When ErTaO4 (P2/c) is calculated with r2SCAN shifted to the HSE06 gap (remark: 4f levels left out), the absorption threshold for vertical transitions at α = 1 μm⁻¹ is 6.14 eV, the calculated onset energy in excess of the band gap Eg is 0.44 eV, the absorption threshold for vertical transitions at α = 10 μm⁻¹ is 6.37 eV, the α_dir(589 nm) is 0.00 per μm and the theoretical maximum power conversion efficiency of a 0.5 μm thick solar cell from direct absorption is 0.0 %.
When Sr2Ti6O11N2 (No. 8) is calculated with DFT-r2SCAN, the electron DOS mass mde is 2.8 m0, the effective DOS Nc (T = 300 K) is 1.1e+20 per cm³, the energy separation to the next conduction band is 0.09 eV, the effective mass of holes is 9.4 m0, the hole density-of-states effective mass is 12 m0 and the hole effective density of states (Nv) at 300 K is 1.1e+21 per cm³.
We ran DFT-HSE06 on CsUSeS (No. 160) and found that its calculated direct band gap is 0.56 eV.
When the barium silver fluoride Ba5Ag2F12 (No. 12) is calculated with DFT-r2SCAN, the volumetric mass density is 4.96 g/cm3.